{"compound": "trigonal TaV₂C₃", "space_group": "P3̄m1", "method": "r²SCAN", "bulk modulus [GPa]": 297}
{"compound": "Cs2NiTe2", "space_group": "Cmmm", "method": "r2SCAN+rVV10", "bulk modulus [GPa]": 26}